Crystal  Space group  Theory  Remark  Mixing energy relative to Pt$_2$GeSi and Pd$_2$GeSi in the Pmc21 structure [meV per atom]
PdPtGeSi  Pm  LAK  doubtful: it includes the strain energy of another functional's geometry  -15.74